- Au2Cu (I4/mmm): r²SCAN mass per unit volume 16.26 g cm⁻³, ⟨d_NN⟩ 2.676 Å, length of lattice vector a 2.889 Å, c-axis length 11.20 Å, mean Cu-site bond distance (CN = 12) 2.747 Å